Simulation summary

Crystal  Symmetry  Case  Theory  Remark  Result
dissociative electron attachment to gas-phase SiH2Br yielding SiH2⁻ + Br  -  -  CCSD(T)//ωB97X-D3(BJ)  not checked against measurements  E_th (thermochemical, 0 K) 1.86 eV
wurtzite Al0.75Sc0.25N with La on 16.7% of the cation sites  -  (0001) film at +2% biaxial strain, one quasi-random Al28Sc12La8N48 cell, single domain  r²SCAN  not checked against measurements  elastic constant C11 205 GPa; elastic constant C12 113 GPa; elastic constant C13 108 GPa; elastic constant C33 185 GPa; elastic constant C44 76 GPa
HfSiO4 in non-crystalline form  -  one He atom, transition-state structure in a ring of 2 Hf, 3 Si and 5 O atoms at the bottleneck of a single cell, with a closest contact of 2.39 Å (He–O), centered 2.28 Å from the nearest atom in the unperturbed amorphous network  r2SCAN+rVV10  a learned potential made the glass  maximum guest harmonic frequency in the frozen-host approximation 440 cm-1; 2nd highest harmonic frequency of the guest (host atoms fixed) 300 cm-1
sapphire (Al2O3)  -  point defect Ru_Al, total magnetization (μB): 2 for q = -3, 1 for q = -4, metastable minimum for q = -3  r²SCAN  one charge is never the lowest (negative U); an unsure charge correction; such values missed their lab check  E(q = -3, R_eq of q = -4) − E(q = -3, R_eq of q = -3) 2.84 eV
amorphous indium-zinc oxide (1:1 In:Zn)  -  O atom (bonded to 1 In and 2 Zn; to 2 In and 2 Zn without the defect; 3.45 Å from the defect) at an O vacancy (charge +2; the missing O was bonded to 4 In; nearest metals In at 2.3 Å, In at 2.3 Å, In at 2.3 Å, In at 2.5 Å and In at 3.3 Å)  r²SCAN  not checked against measurements; a learned potential made the glass; the structure isn't a minimum in HSE06; includes a lasting rearrangement of the glass; without the cell's charged background, about 0.2 eV higher per unit of positive charge; with the core hole its sign may differ  initial-state oxygen 1s core-electron binding energy minus its mean value in the film without defects -0.33 eV; defect-induced initial-state shift in the O 1s binding energy of the same atom -0.58 eV
bare hexagonal La2O3(0001)  -  surface O atom (bonded to H and 3 La; donating an H bond to O; 0.4 Å above the adsorbate-free surface's top heavy atom) beside reacted MeOH (split into CH3O (on La) and H (on La and O)), coverage 0.83 per nm²  r2SCAN on r2SCAN+rVV10 geometries  other products may be lower; a little less sure, as it converged slowly  Bader atomic charge q(O) in the core-hole final state, hole charge counted -0.85 e
V_O + N near the interface of a-Al2O3 on bixbyite In2O3(001)  -  5.2 Å into the a-Al2O3 from interface 1  r²SCAN  one site in one model; the passivant doesn't stay bonded at the defect; includes a wider rearrangement of the stack; the same calculation in HSE06 missed its lab check  E_V-referenced ε(+4/+3) of bixbyite In2O3 0.75 eV
WSi2  I4/mmm, No. 139  randomly placed interstitial H atoms, concentration of 12.2 per 100 host sites  LDA on PBEsol geometries  -  density of states at the Fermi level 0.22 states/(eV atom)